Relaxed structures from a DFT study of Si on Ga's site near the interface of amorphous Al2O3 on amorphous InGaZnO4

They can include metastable forms and reference structures, such as a clean host or a free molecule. Learned potentials proposed many of the starting structures, and made any amorphous part.

A periodic cell (Al52Ga19In20O158SiZn20, charge +1), relaxed in r2SCAN:
270
Lattice="11 0 0 0 11 0 0 0 25.6374" pbc="T T T"
O 7.698 9.469 0.116
O 0.335 9.993 0.205
In 2.802 4.069 0.353
Zn 6.914 0.179 0.532
Zn 3.628 0.694 0.618
Si 7.603 3.932 0.69
O 5.765 7.576 0.827
In 3.639 7.778 1.052
In 9.473 9.154 1.07
O 6.174 3.165 1.151
O 1.515 7.909 1.156
O 7.573 5.452 1.312
O 3.942 5.576 1.315
Zn 10.909 3.025 1.36
O 8.923 3.288 1.37
In 0.252 6.301 1.363
O 3.378 9.948 1.491
O 0.252 1.11 1.604
O 3.152 2.377 1.602
Ga 5.742 5.913 1.585
Zn 1.518 9.855 1.808
O 5.7 0.36 2.109
O 0.557 4.499 2.367
O 9.686 7.487 2.535
Ga 5.906 2.086 2.604
O 8.872 10.535 2.595
Ga 10.434 0.384 3.069
O 4.316 7.897 3.129
Zn 8.316 6.064 3.184
In 4.437 10.043 3.336
Ga 2.922 2.11 3.4
Zn 8.916 2.996 3.422
O 6.188 5.849 3.376
O 0.459 9.792 3.481
O 1.088 6.75 3.614
O 7.324 2.003 3.737
O 4.7 2.697 3.894
O 2.938 0.381 3.99
Ga 1.24 4.874 4.049
Ga 10.796 8.034 3.978
Zn 2.891 7.204 4.248
O 10.094 1.643 4.324
O 9.169 4.674 4.25
Zn 4.908 4.761 4.307
In 7.696 0.027 4.42
O 1.73 3.016 4.412
O 6.147 9.635 4.45
In 6.001 7.596 4.584
O 3.097 5.269 4.653
Zn 1.715 10.229 4.993
O 7.948 7.048 5.13
O 2.979 8.83 5.253
Ga 5.647 2.376 5.62
Zn 0.069 2.742 5.653
O 6.146 4.152 5.691
O 10.739 8.085 5.774
O 8.977 10.203 5.834
O 0.687 4.808 5.885
In 8.219 5.052 6.027
O 6.684 0.977 6.083
O 5.044 6.795 6.246
In 2.673 3.975 6.377
O 4.036 2.244 6.573
In 8.772 8.276 6.74
Zn 0.277 6.458 6.759
O 0.992 10.68 6.758
O 9.677 2.511 7.131
In 3.849 8.25 7.052
In 9.948 0.398 7.221
Zn 2.712 0.828 7.153
O 1.41 2.454 7.185
O 9.422 6.278 7.431
O 4.194 10.349 7.422
Zn 5.604 5.333 7.482
O 1.787 7.508 7.643
O 6.993 8.791 7.808
Ga 0.895 9.133 7.802
In 6.341 10.821 7.787
O 7.431 4.467 7.873
O 3.903 4.453 8
O 10.165 8.95 8.452
O 8.312 0.356 8.554
O 5.973 1.9 8.64
In 7.995 2.563 8.558
Ga 4.292 2.687 8.551
In 0.198 3.055 8.8
O 3.246 1.142 9.13
Zn 8.561 5.535 9.078
O 4.184 8.277 9.155
O 10.827 0.981 9.301
O 5.87 6.062 9.335
O 1.926 9.678 9.327
Ga 3.847 10.167 9.333
Zn 2.208 7.553 9.642
O 9.437 3.835 9.666
In 6.299 8.115 9.67
Zn 1.533 0.458 9.997
O 1.644 3.875 10.01
O 5.63 10.418 9.959
Ga 9.967 7.965 10.064
O 8.293 7.114 10.21
O 4.472 3.37 10.392
Ga 4.651 5.235 10.409
O 0.423 6.921 10.38
In 9.262 0.23 10.531
Zn 5.933 1.419 10.579
O 7.86 1.797 10.701
O 3.142 6.342 10.808
Ga 2.806 2.953 11.195
O 9.746 9.371 11.278
O 2.051 1.34 11.59
In 1.187 5.323 11.608
In 9.127 3.071 11.726
O 3.401 9.334 11.776
Zn 7.463 6.371 11.978
Ga 4.212 7.476 11.974
O 5.915 8.41 11.973
O 5.383 5.883 12.058
O 5.12 1.218 12.285
O 10.96 3.656 12.277
Zn 5.066 10.297 12.282
O 10.049 1.01 12.455
O 8.08 4.664 12.457
O 2.788 4.151 12.561
Ga 0.855 1.2 12.949
Ga 9.808 8.904 13.077
O 8.304 7.764 13.228
Ga 2.294 9.11 13.274
Zn 4.315 4.819 13.447
O 0.548 8.256 13.373
O 3.228 7.35 13.489
O 0.572 5.599 13.629
Ga 5.933 2 13.69
O 7.799 2.186 13.733
Ga 6.693 8.44 13.797
O 1.483 10.721 13.847
O 5.864 3.803 14.028
O 6.272 10.2 14.041
Al 0.052 3.981 14.08
Al 7.716 4.076 14.08
O 0.802 2.37 14.317
O 9.516 9.986 14.527
Al 0.647 6.982 14.621
In 9.3 1.102 14.779
O 9.408 3.795 14.834
O 7.443 5.585 15.046
O 3.097 9.235 15.066
O 5.721 7.598 15.215
O 4.115 5.681 15.312
Al 3.629 7.504 15.3
O 5.34 1.438 15.382
O 10.196 7.256 15.563
Al 1.912 10.424 15.598
O 1.965 6.764 15.722
Al 6.198 10.917 15.663
O 3.054 3.367 15.753
Al 5.808 5.69 15.832
Al 1.377 2.482 16.045
O 0.666 4.233 15.983
Al 2.443 5.025 16.026
Al 8.646 6.492 16.027
Al 9.81 8.998 15.999
O 7.85 0.292 16.202
O 2.224 0.972 16.268
O 8.173 8.259 16.298
O 0.441 9.667 16.349
Al 4.587 2.756 16.382
O 10.505 1.865 16.48
Al 9.795 3.566 16.665
O 5.729 4.102 16.782
O 5.527 9.734 16.77
Al 6.513 8.208 16.912
O 8.069 2.806 17.201
O 8.948 5.151 17.169
O 3.955 7.648 17.239
O 6.671 6.377 17.36
Al 7.291 4.328 17.603
O 2.709 10.143 17.669
Al 7.909 1.149 17.755
O 2.511 5.185 17.791
Al 4.171 9.294 17.802
O 4.264 1.911 17.882
O 1.527 2.566 18.017
Al 2.614 1.026 18.106
Al 0.968 9.565 18.062
Al 2.726 6.851 18.275
O 10.319 3.51 18.498
O 1.372 7.925 18.528
O 6.488 0.516 18.594
Al 10.888 1.786 18.645
Al 1.19 4.284 18.638
O 10.199 9.079 18.577
O 6.786 8.488 18.674
O 0.862 0.195 18.817
O 9.322 0.824 18.757
O 0.155 5.719 18.934
Al 7.242 6.787 19.13
Al 9.49 5.031 19.25
O 7.53 4.69 19.321
O 8.972 6.809 19.348
Al 10.722 7.423 19.297
Al 5.101 1.484 19.405
O 4.561 9.302 19.575
Al 9.498 10.306 19.645
Al 6.4 9.935 19.743
O 3.311 0.854 19.846
O 3.495 6.714 19.86
O 1.998 4.199 20.275
O 5.965 6.338 20.276
O 0.487 1.923 20.449
O 5.978 2.755 20.376
O 8.004 10.169 20.479
Al 1.009 0.185 20.702
Al 6.168 4.578 20.714
Al 4.874 7.728 20.656
O 5.536 0.288 20.793
O 2.088 9.704 20.826
Al 3.767 10.434 20.887
O 9.817 4.702 21.014
Al 3.012 5.467 20.998
O 0.13 7.448 21.027
O 10.464 10.369 21.073
Al 1.417 2.99 21.445
O 6.26 8.695 21.367
O 4.44 4.593 21.62
Al 6.604 1.507 21.716
Al 1.707 8.146 21.765
Al 0.171 5.754 21.858
O 3.709 8.158 21.983
O 8.258 2.131 22.098
O 1.94 6.313 22.101
Al 7.633 9.527 22.086
Al 8.789 3.878 22.177
O 7.236 4.789 22.193
O 2.811 2.387 22.426
O 1.06 0.431 22.51
O 0.765 4.085 22.611
O 3.871 10.839 22.706
Al 4.225 3.332 22.838
Al 10.636 10.222 22.848
O 6.943 10.979 22.895
O 5.667 2.333 22.99
O 9.095 8.99 22.983
Al 2.53 0.828 23.269
O 0.786 8.841 23.281
O 10.222 5.956 23.358
Al 4.231 7.797 23.607
Al 6.731 5.613 23.697
Al 5.358 10.722 23.654
Al 8.814 1.756 23.826
O 9.431 3.466 23.804
O 5.2 6.377 23.806
Al 9.439 7.428 23.84
O 10.046 0.497 24.115
Al 0.053 4.171 24.201
O 5.444 9.036 24.175
O 7.734 7.01 24.259
O 4.238 3.461 24.617
O 2.884 8.031 24.709
Al 5.887 2.525 24.806
O 6.983 4.213 24.808
O 2.181 0.658 24.947
Al 1.116 8.466 25.011
O 5.197 0.785 25.077
O 7.572 1.734 25.092
Al 6.677 8.188 25.12
O 0.497 2.679 25.185
Al 0.441 0.842 25.378
O 1.077 5.167 25.374
O 10.348 7.667 25.378

A periodic cell (Al52Ga19In20O158SiZn20, charge +1), relaxed in r2SCAN:
270
Lattice="11 0 0 0 11 0 0 0 25.6374" pbc="T T T"
O 7.548 9.285 0.078
O 0.206 9.789 0.174
Si 8.467 3.536 0.317
In 2.727 3.943 0.565
Zn 3.486 0.576 0.651
O 5.784 7.205 0.675
Zn 6.429 10.593 0.804
Ga 5.88 5.275 1.034
In 9.351 8.903 0.981
O 7.87 4.864 1.071
In 3.699 7.529 1.052
O 1.524 7.742 1.096
O 5.666 3.169 1.21
O 3.948 5.404 1.286
In 0.255 6.138 1.261
O 9.348 2.841 1.496
O 3.346 9.852 1.598
O 0.311 0.739 1.716
O 2.869 2.139 1.71
Zn 0.318 2.663 1.667
Zn 1.46 9.677 1.792
O 0.945 4.378 2.213
O 9.642 7.215 2.401
O 5.684 0.157 2.454
Ga 5.856 2.014 2.548
O 8.748 10.3 2.49
Zn 8.292 5.628 2.916
O 6.285 5.615 2.98
Ga 10.287 0.087 3.101
O 4.267 7.713 3.097
O 0.355 9.538 3.443
Ga 2.855 1.935 3.533
Zn 8.983 2.776 3.457
O 7.34 1.887 3.584
O 1.045 6.613 3.575
In 4.182 9.829 3.571
O 4.637 2.551 3.892
Ga 10.662 7.799 3.907
Zn 4.968 4.607 3.968
Ga 1.331 4.79 4.008
O 9.314 4.502 4.188
Zn 2.861 7.042 4.233
In 7.345 10.813 4.154
O 2.799 0.278 4.258
In 6.001 7.289 4.347
O 10.126 1.346 4.43
O 1.607 2.936 4.403
O 3.187 5.114 4.564
O 5.946 9.349 4.586
Zn 1.464 10.016 5.049
O 7.912 6.861 5.053
O 2.876 8.724 5.155
O 6.186 4.13 5.507
O 8.753 10.018 5.51
Ga 5.622 2.38 5.585
Zn 0.136 2.892 5.711
O 10.626 8.025 5.69
O 6.591 0.897 5.907
O 0.831 4.898 5.899
In 8.287 4.929 5.95
O 4.999 6.756 6.149
In 2.762 4.061 6.442
In 9.731 0.529 6.49
O 4.059 2.302 6.602
In 8.663 8.186 6.609
O 0.791 10.712 6.74
Zn 0.281 6.524 6.781
In 3.852 8.259 6.949
O 9.651 2.627 6.952
Zn 2.681 0.883 7.083
O 1.458 2.527 7.228
O 4.127 10.367 7.299
Zn 5.654 5.377 7.399
O 9.411 6.258 7.401
O 1.699 7.677 7.644
In 6.341 10.794 7.641
O 7.413 4.43 7.791
O 7.026 8.788 7.795
Ga 0.794 9.301 7.965
O 4.001 4.486 8.051
O 8.41 0.409 8.155
In 8.061 2.548 8.507
O 6.045 1.866 8.613
Ga 4.371 2.687 8.584
O 10.089 9.031 8.643
In 0.235 3.056 8.854
Zn 8.515 5.517 9.034
O 3.305 1.143 9.101
O 4.179 8.306 9.053
Ga 3.866 10.203 9.217
O 5.936 6.1 9.281
O 1.946 9.761 9.38
O 10.928 1.1 9.518
O 9.421 3.8 9.639
Zn 2.249 7.584 9.603
In 6.302 8.141 9.659
O 5.69 10.379 9.794
O 1.695 3.926 10.023
In 9.332 10.932 10.022
Zn 1.637 0.531 10.109
O 8.313 7.066 10.24
Ga 9.977 7.907 10.177
O 4.533 3.409 10.4
Ga 4.703 5.276 10.351
O 0.484 6.934 10.406
Zn 6.097 1.251 10.533
O 8.043 1.526 10.578
O 3.211 6.394 10.774
Ga 2.874 3.035 11.216
O 9.746 9.378 11.335
In 1.199 5.344 11.625
O 2.177 1.422 11.681
In 9.18 2.853 11.734
O 3.419 9.35 11.794
O 5.448 5.922 12.025
Zn 7.543 6.296 11.982
Ga 4.247 7.503 11.969
O 5.929 8.474 11.957
O 5.219 1.216 12.22
O 10.967 3.666 12.264
O 8.137 4.552 12.4
Zn 5.026 10.32 12.376
O 2.826 4.247 12.571
O 10.109 1.051 12.734
Ga 0.926 1.287 13.003
Ga 9.82 8.977 13.154
O 8.343 7.757 13.253
Ga 2.313 9.118 13.284
Zn 4.361 4.903 13.438
O 0.57 8.297 13.42
O 3.272 7.364 13.499
Ga 5.94 2.043 13.654
O 7.796 2.19 13.735
O 0.558 5.638 13.655
Ga 6.724 8.449 13.765
O 1.576 10.773 13.836
O 5.884 3.845 14.014
O 6.281 10.203 14.044
Al 0.078 4 14.055
Al 7.761 4.066 14.052
O 0.978 2.496 14.341
Al 0.672 7.015 14.662
O 9.536 9.958 14.667
In 9.327 1.083 14.773
O 9.452 3.785 14.839
O 7.499 5.593 15.035
O 3.17 9.271 15.076
O 5.76 7.625 15.216
O 5.33 1.465 15.346
O 4.151 5.724 15.343
Al 3.674 7.539 15.312
Al 1.997 10.495 15.554
Al 6.202 10.95 15.641
O 2.011 6.802 15.749
O 10.267 7.284 15.675
O 3.101 3.428 15.813
Al 5.853 5.724 15.809
Al 8.688 6.533 16.011
Al 1.449 2.538 16.071
O 0.695 4.28 16.067
Al 2.48 5.073 16.083
O 7.829 0.357 16.208
Al 9.886 9.023 16.183
O 2.304 1.019 16.293
O 8.204 8.265 16.346
O 0.577 9.707 16.32
Al 4.637 2.794 16.374
O 10.571 1.882 16.503
Al 9.862 3.596 16.647
O 5.78 4.131 16.75
O 5.573 9.78 16.788
Al 6.539 8.241 16.916
O 8.106 2.847 17.245
O 8.975 5.182 17.171
O 3.999 7.697 17.307
O 6.666 6.411 17.367
Al 7.313 4.372 17.584
Al 7.906 1.188 17.757
O 2.824 10.233 17.752
O 4.358 1.993 17.91
O 2.551 5.219 17.866
Al 4.254 9.34 17.862
Al 1.1 9.648 18.012
Al 2.712 1.101 18.128
O 1.589 2.594 18.06
Al 2.77 6.891 18.331
O 10.168 9.136 18.352
O 10.373 3.551 18.468
O 1.418 8.002 18.502
Al 10.901 1.794 18.573
O 6.51 0.566 18.667
O 9.324 0.827 18.734
Al 1.187 4.307 18.656
O 6.753 8.533 18.712
O 0.876 0.212 18.815
O 0.182 5.799 18.888
Al 9.501 5.089 19.131
Al 7.239 6.827 19.119
Al 10.727 7.507 19.122
O 7.523 4.791 19.299
O 8.987 6.887 19.265
Al 5.161 1.562 19.459
Al 9.492 10.291 19.579
O 4.592 9.393 19.664
Al 6.41 10.007 19.805
O 3.431 0.952 19.877
O 3.488 6.72 19.956
O 0.395 1.909 20.405
O 6.024 2.888 20.444
O 1.822 4.233 20.411
O 6.002 6.426 20.362
O 8.032 10.154 20.503
Al 0.931 0.215 20.698
Al 4.869 7.787 20.742
Al 6.304 4.68 20.757
O 9.862 4.751 20.845
O 0.128 7.665 20.85
O 2.091 9.829 20.834
O 5.669 0.423 20.937
Al 3.764 10.539 20.938
O 10.439 10.319 21.029
Al 2.946 5.455 21.082
Al 1.108 3.005 21.515
Al 0 6.015 21.546
O 6.204 8.831 21.496
Al 1.683 8.228 21.713
Al 6.655 1.788 21.765
O 4.376 4.62 21.794
O 3.594 8.255 21.968
O 1.735 6.295 22.065
Al 7.638 9.603 22.135
O 7.331 4.85 22.241
O 8.306 2.398 22.38
Al 9.128 4.213 22.414
O 0.93 0.445 22.528
O 2.553 2.482 22.486
O 10.996 3.611 22.737
O 3.834 10.996 22.746
Al 10.595 10.175 22.829
Al 4.079 3.271 22.914
O 9.897 5.988 22.922
O 9.072 8.994 22.989
O 7.172 0.163 23.098
O 5.536 2.193 23.117
O 0.771 8.814 23.237
Al 2.387 0.867 23.312
Al 6.594 5.693 23.621
O 5.34 6.897 23.648
Al 4.18 8.177 23.593
Al 5.374 0.082 23.682
Al 8.444 1.343 23.824
Al 9.352 7.376 23.771
O 9.906 0.406 24.168
O 5.392 9.353 24.239
O 7.731 6.946 24.254
Al 0.098 3.843 24.458
O 9.327 4.012 24.63
O 3.891 3.179 24.667
O 2.883 8.09 24.728
O 6.157 4.507 24.808
Al 6.48 8.031 24.937
O 2.091 0.404 24.951
Al 1.097 8.364 24.976
Al 5.675 2.738 25.075
O 7.62 2.249 25.198
O 10.364 7.477 25.242
O 5.284 0.839 25.316
O 0.521 2.406 25.332
O 1.108 5.031 25.262
Al 0.35 0.608 25.453

A periodic cell (Al52Ga19In20O158SiZn20, charge +2, net moment 1 μB), relaxed in r2SCAN:
270
Lattice="11 0 0 0 11 0 0 0 25.6374" pbc="T T T"
Si 8.27 3.774 0.019
O 7.554 9.334 0.234
O 0.29 9.838 0.225
In 2.617 3.895 0.511
Zn 3.546 0.478 0.736
O 5.737 7.125 0.709
Zn 6.497 10.678 0.936
O 8.874 5.134 1.021
In 3.598 7.479 1.113
O 1.408 7.642 1.11
In 9.423 9.014 1.067
O 5.778 3.197 1.152
Ga 5.683 5.25 1.153
In 0.006 6.075 1.157
O 8.959 3.044 1.392
O 3.827 5.352 1.353
Zn 10.989 2.8 1.621
O 3.319 9.693 1.593
O 0.14 0.904 1.664
O 2.961 2.152 1.66
Zn 1.456 9.536 1.836
O 5.346 0.301 2.248
O 0.805 4.399 2.211
Ga 5.779 2.061 2.547
O 9.668 7.36 2.482
O 8.784 10.353 2.607
O 6.395 5.502 2.91
Zn 8.394 5.798 2.997
Ga 10.342 0.183 3.142
O 4.332 7.656 3.135
O 7.267 1.789 3.549
Ga 2.859 1.966 3.478
Zn 8.822 2.818 3.505
O 0.399 9.62 3.479
In 4.244 9.831 3.541
O 1.108 6.64 3.668
O 4.627 2.612 3.908
Ga 10.75 7.846 3.944
Ga 1.289 4.792 3.997
Zn 4.989 4.663 4.063
O 2.834 0.283 4.152
O 9.269 4.504 4.199
Zn 2.911 7.042 4.329
In 6.077 7.342 4.32
O 10.053 1.487 4.367
O 1.628 2.936 4.384
O 6.122 9.421 4.357
In 7.585 10.879 4.416
O 3.179 5.11 4.59
O 7.97 6.894 5.01
Zn 1.567 10.061 5.042
O 2.999 8.772 5.172
O 6.214 4.103 5.514
Ga 5.61 2.355 5.598
Zn 0.067 2.697 5.649
O 10.689 8.029 5.73
O 8.915 10.143 5.835
O 0.747 4.801 5.875
O 6.616 0.918 6.018
In 8.273 4.959 5.964
O 5.087 6.752 6.109
In 2.69 3.97 6.384
O 4.034 2.243 6.581
Zn 0.297 6.45 6.736
In 8.741 8.201 6.695
O 0.957 10.637 6.787
In 3.956 8.234 6.981
Zn 2.71 0.809 7.112
O 9.668 2.496 7.103
In 9.919 0.367 7.187
O 1.419 2.439 7.187
Zn 5.626 5.344 7.408
O 9.412 6.227 7.381
O 4.192 10.326 7.374
O 1.818 7.532 7.6
O 7.409 4.431 7.798
O 6.982 8.758 7.773
In 6.355 10.803 7.772
Ga 0.902 9.129 7.891
O 3.95 4.457 7.979
O 8.314 0.35 8.544
Ga 4.308 2.68 8.547
O 10.158 8.909 8.465
O 5.986 1.883 8.625
In 8.003 2.558 8.559
In 0.197 3.06 8.789
Zn 8.503 5.54 9.032
O 3.272 1.12 9.097
O 4.207 8.253 9.095
O 10.832 0.985 9.294
O 5.922 6.059 9.292
Ga 3.855 10.143 9.299
O 1.947 9.682 9.368
O 9.424 3.849 9.647
Zn 2.257 7.498 9.587
In 6.319 8.117 9.662
O 5.646 10.39 9.915
Zn 1.56 0.494 9.974
O 1.625 3.927 10
Ga 9.979 7.97 10.104
O 8.308 7.11 10.213
O 4.476 3.388 10.379
Ga 4.698 5.251 10.38
O 0.459 6.946 10.387
In 9.283 0.23 10.533
Zn 5.954 1.381 10.558
O 7.876 1.798 10.698
O 3.186 6.347 10.8
Ga 2.805 3.023 11.178
O 9.741 9.378 11.322
O 2.056 1.409 11.557
In 1.179 5.36 11.63
In 9.13 3.095 11.721
O 3.445 9.337 11.759
O 5.415 5.895 12.041
Zn 7.5 6.408 11.993
Ga 4.244 7.484 11.975
O 5.952 8.422 11.989
O 5.159 1.222 12.272
O 10.971 3.667 12.302
Zn 5.082 10.306 12.308
O 10.05 1.03 12.457
O 8.118 4.701 12.481
O 2.78 4.19 12.576
Ga 0.855 1.279 12.909
Ga 9.826 8.962 13.147
Ga 2.313 9.127 13.24
O 8.34 7.788 13.285
Zn 4.325 4.855 13.443
O 0.568 8.303 13.407
O 3.247 7.376 13.49
Ga 5.957 2.033 13.671
O 7.823 2.225 13.744
O 0.538 5.651 13.653
Ga 6.721 8.472 13.815
O 1.535 10.783 13.758
O 5.875 3.836 14.022
O 6.3 10.232 14.05
Al 0.055 4.017 14.103
Al 7.728 4.113 14.096
O 0.761 2.371 14.35
O 9.549 10.022 14.626
Al 0.657 7.031 14.658
In 9.329 1.133 14.787
O 9.413 3.829 14.872
O 3.132 9.294 15.043
O 7.46 5.626 15.075
O 5.729 7.648 15.233
O 4.126 5.731 15.325
Al 3.647 7.562 15.303
O 5.346 1.48 15.366
Al 1.949 10.518 15.483
O 1.991 6.811 15.746
O 10.245 7.321 15.66
Al 6.211 10.965 15.658
O 3.07 3.414 15.758
Al 5.816 5.76 15.837
O 0.69 4.272 15.987
Al 8.674 6.56 16.022
Al 1.405 2.524 16.057
Al 2.466 5.071 16.053
O 7.843 0.377 16.223
Al 9.861 9.065 16.164
O 2.268 1.013 16.268
O 8.18 8.302 16.326
O 0.553 9.738 16.294
Al 4.616 2.811 16.36
O 10.523 1.902 16.54
Al 9.806 3.609 16.677
O 5.741 4.161 16.767
O 5.564 9.798 16.796
Al 6.526 8.261 16.934
O 8.962 5.216 17.193
O 8.075 2.887 17.268
O 3.977 7.72 17.283
O 6.645 6.437 17.389
Al 7.274 4.415 17.609
Al 7.905 1.218 17.772
O 2.521 5.225 17.835
O 2.817 10.252 17.767
O 4.325 2.003 17.892
Al 4.24 9.355 17.866
O 1.569 2.607 18.03
Al 1.087 9.668 17.983
Al 2.689 1.106 18.111
Al 2.74 6.906 18.29
O 10.161 9.169 18.349
O 10.37 3.582 18.478
O 1.394 8.02 18.471
Al 10.897 1.816 18.591
O 6.497 0.59 18.658
Al 1.185 4.316 18.669
O 6.747 8.553 18.723
O 0.872 0.222 18.809
O 9.315 0.869 18.766
O 0.188 5.815 18.942
Al 9.487 5.122 19.144
Al 7.234 6.847 19.145
Al 10.727 7.537 19.136
O 7.497 4.838 19.321
O 8.987 6.922 19.268
Al 5.144 1.599 19.437
Al 9.509 10.325 19.588
O 4.596 9.416 19.673
Al 6.413 10.04 19.789
O 3.407 0.986 19.884
O 3.478 6.76 19.909
O 0.452 1.917 20.405
O 6.012 2.913 20.407
O 1.876 4.212 20.379
O 6.006 6.471 20.401
O 8.037 10.155 20.491
Al 0.984 0.217 20.689
Al 4.854 7.813 20.743
Al 6.239 4.71 20.791
O 5.658 0.455 20.924
O 9.809 4.787 20.861
O 0.136 7.698 20.864
O 2.144 9.82 20.863
Al 3.8 10.584 20.932
Al 2.949 5.485 21.024
O 10.472 10.36 21.031
Al 1.203 2.995 21.507
Al 10.977 6.034 21.55
O 6.179 8.864 21.532
Al 6.617 1.829 21.74
O 4.391 4.635 21.677
Al 1.708 8.22 21.733
O 1.728 6.275 22.036
O 3.612 8.145 22.033
Al 7.652 9.597 22.113
O 8.312 2.312 22.293
O 7.312 4.807 22.291
Al 9.113 4.141 22.388
O 1.003 0.462 22.529
O 2.625 2.52 22.567
O 0.054 3.636 22.658
Al 10.641 10.207 22.823
O 3.893 10.971 22.758
Al 4.135 3.386 22.912
O 9.908 6.05 22.948
O 9.103 9.054 22.962
O 7.137 0.085 23.134
O 5.61 2.389 23.107
Al 2.461 0.867 23.327
O 0.791 8.827 23.262
Al 6.708 5.701 23.687
O 5.183 6.467 23.713
Al 9.356 7.462 23.74
Al 4.177 7.864 23.651
Al 5.392 10.802 23.707
Al 8.441 1.296 23.768
O 9.941 0.417 24.16
O 7.686 7.1 24.2
O 5.375 9.108 24.271
Al 0.084 3.876 24.363
O 9.282 3.948 24.363
O 4.103 3.465 24.689
O 2.856 7.969 24.768
O 2.145 0.518 24.991
Al 5.705 2.572 25.028
Al 1.079 8.336 24.997
O 7.593 2.231 25.073
Al 6.545 8.07 25.139
O 5.283 0.757 25.218
O 6.838 4.621 25.165
O 1.062 5.055 25.208
O 0.476 2.49 25.339
O 10.288 7.582 25.25
Al 0.387 0.669 25.465
